Calculated properties

r²SCAN+D3(BJ) predicts that a two-dimensional crystal of ordered W0.5Mo0.5S2 (Cm) (1 layer) has an ionization potential (IP) of 6.0 eV.
HISS predicts that the (11-20) surface of Rb4KH5 (R-3m) (6.2 Å film) has an ionization potential (IP) of 4.1 eV.